According to r2SCAN with semicore states, a Ga atom (bonded to 4 O at 1.83 to 1.89 Å) in amorphous InGaZnO4 of low density (5.53 g/cm³) (defect-free, quenched sample 2) (remark: such values missed their lab check; a learned potential made the glass) has a ⁷¹Ga quadrupolar coupling constant C_Q of -17.4 MHz.